Q: What does r²SCAN give for Tl2HgCdCl2 (#115)?
A: The highest phonon frequency at q = 0 for the cell used in the calculation is 109.8 1/cm and the HgTlCl–CdTlCl mixing energy (P4/nmm endmembers as reference) is -3.808 meV per atom.

Task: estimate the r²SCAN result for Fr2RbBiH5F (I4mm).
Answer: highest phonon frequency at q = 0 for the cell used in the calculation 1395 1/cm